At the PET-OMat-S (machine-learned potential) level, Mg2SeTe in R-3m, No. 166 (uniaxially strained by +1% along [1-100]) shows an energy relative to the unstrained cell of 0.614 meV/atom and a uniaxial stress, positive in tension of 0.836 GPa.
At the LDA level, monoclinic ZnWO4 (uniaxially strained by +2% along [010]) shows an energy relative to the unstrained cell of 1.955 meV/atom and a uniaxial stress, positive in tension of 3.047 GPa.
At the GGA-PBEsol level, AlB2N3 in I-4m2, No. 119 (biaxially strained by +1.5% in the (110) plane) shows an energy relative to the unstrained cell of 5.653 meV/atom and a mean in-plane stress, positive in tension of 8.250 GPa.
According to GGA-PBEsol, BaAlGaSe4 in Ama2 (+3% uniaxial strain along [001]) has an energy relative to the unstrained cell of 5.417 meV/atom and a uniaxial stress, positive in tension of 2.084 GPa.
At the r²SCAN level, Cs2SrCdCl6 in Fm-3m, No. 225 (biaxially strained by -0.8% in the (110) plane) shows an energy relative to the unstrained cell of 0.617 meV/atom and a mean in-plane stress, positive in tension of -0.385 GPa.
At the BEEF-vdW level, CuCd2InSe4 in Cm, No. 8 (biaxially strained by +2% in the (010) plane) shows an energy relative to the unstrained cell of 4.783 meV/atom and a mean in-plane stress, positive in tension of 1.365 GPa.
At the MACE-MPA-0 (machine-learned potential) level, In4BiSb3 in P-43m, No. 215 ([001] axis strained by +2.4%, remaining dimensions unchanged) shows an energy relative to the unstrained cell of 3.388 meV/atom and a uniaxial stress, positive in tension of 1.233 GPa.
At the GAM level, tetragonal BaO2 in I4/mmm, No. 139 (uniaxially strained by -2% along [100]) shows an energy relative to the unstrained cell of 2.399 meV/atom and a uniaxial stress, positive in tension of -2.036 GPa.
At the PET-MAD-S 1.6 (machine-learned potential) level, Sc2InN3 in Immm (+0.8% biaxial strain in the (010) plane) shows an energy relative to the unstrained cell of 1.764 meV/atom and a mean in-plane stress, positive in tension of 2.882 GPa.
According to PET-MAD-S 1.6 (machine-learned potential), Ge3Si2C in I-4m2, No. 119 (biaxially strained by +1% in the (001) plane) has an energy relative to the unstrained cell of 1.881 meV/atom and a mean in-plane stress, positive in tension of 1.656 GPa.
According to WC, Mg3CdTe4 in P-43m, No. 215 (uniaxially strained by -0.5% along [111]) has an energy relative to the unstrained cell of 0.120 meV/atom and a uniaxial stress, positive in tension of -0.221 GPa.
At the rigid-ion Morse (force field) level, Zn2SiO4 in I-42m, No. 121 (uniaxially strained by +1% along [001]) shows an energy relative to the unstrained cell of 0.119 meV/atom and a uniaxial stress, positive in tension of 0.313 GPa.
At the GGA-PBEsol level, NbVO5 in Ama2, No. 40 (biaxially strained by +1.2% in the (001) plane) shows an energy relative to the unstrained cell of 0.942 meV/atom and a mean in-plane stress, positive in tension of 0.633 GPa.
According to SCAN+rVV10, InTaO4 in Cmmm (+3% biaxial strain in the (001) plane) has an energy relative to the unstrained cell of 21.30 meV/atom and a mean in-plane stress, positive in tension of 9.733 GPa.
According to SevenNet-0 (machine-learned potential), La2GaAl2Ge in P-6m2, No. 187 (biaxially strained by +0.5% in the (0001) plane) has an energy relative to the unstrained cell of 0.425 meV/atom and a mean in-plane stress, positive in tension of 0.554 GPa.
At the GFN1-xTB (tight binding) level, ZrS3 in P21/m, No. 11 (uniaxially strained by +2.25% along [100]) (remark: doubtful: it relaxed to a cell whose proportions differ from the given one's by over 8%) shows an energy relative to the unstrained cell of 2.577 meV/atom and a uniaxial stress, positive in tension of 1.812 GPa.
At the vdW-DF3-opt1 level, anticotunnite Li2O (biaxially strained by -1.2% in the (001) plane) shows an energy relative to the unstrained cell of 1.361 meV/atom and a mean in-plane stress, positive in tension of -2.364 GPa.
At the GGA-PBEsol level, Cd3PBrI2 in Pm, No. 6 (uniaxially strained by +1.5% along [010]) shows an energy relative to the unstrained cell of 0.812 meV/atom and a uniaxial stress, positive in tension of 0.506 GPa.
According to PET-MAD-S 1.6 (machine-learned potential), SnGe12Si3 in P3m1, No. 156 (biaxially strained by +1.5% in the (0001) plane) has an energy relative to the unstrained cell of 4.598 meV/atom and a mean in-plane stress, positive in tension of 2.080 GPa.
At the PET-OMat-S (machine-learned potential) level, Fe6Al3VSi2 in Cmmm, No. 65 (uniaxially strained by +1.6% along [001]) shows an energy relative to the unstrained cell of 2.469 meV/atom and a uniaxial stress, positive in tension of 4.394 GPa.
According to GGA-PBEsol, chalcopyrite AgGaTe2 (biaxially strained by +1.5% in the (110) plane) has an energy relative to the unstrained cell of 3.374 meV/atom and a mean in-plane stress, positive in tension of 1.199 GPa.
At the GGA-PBEsol level, In5GaP4Sb2 in C222, No. 21 ([010] axis strained by +1%, remaining dimensions unchanged) shows an energy relative to the unstrained cell of 0.693 meV/atom and a uniaxial stress, positive in tension of 0.818 GPa.
At the LDA level, full-Heusler NbFe2Al ((110) plane strained biaxially by +2%, remaining dimensions unchanged) shows an energy relative to the unstrained cell of 16.15 meV/atom and a mean in-plane stress, positive in tension of 10.47 GPa.
At the PBEsol+D3(BJ) level, BeCd2Te3 in P3m1, No. 156 ((0001) plane strained biaxially by +2.4%, remaining dimensions unchanged) shows an energy relative to the unstrained cell of 9.960 meV/atom and a mean in-plane stress, positive in tension of 2.317 GPa.